We ran CCSD(T)//ωB97X-D3(BJ) on the gas-phase reaction HfCpCl3 + HOSiH2OSiH2OH → Hf(OSiH2OSiH2OH)Cl3 + CpH (second reactant: a molecular model of a pair of neighbouring silanols; surface modeled: silica) (remark: not checked against measurements; the new group bends back onto the metal, which a surface may not allow) and found that its molar reaction enthalpy Δ_rH at T = 298 K is -39.0 kJ mol⁻¹.

We ran r²SCAN-D4//ωB97X-D3(BJ) on the formation of Sn(N(CH3)2)Cl3 and SiH3Cl from SnCl4 and SiH3N(CH3)2 by gas-phase ligand exchange (remark: not checked against measurements) and found that its molar reaction enthalpy Δ_rH at T = 298 K is 20.2 kJ mol⁻¹.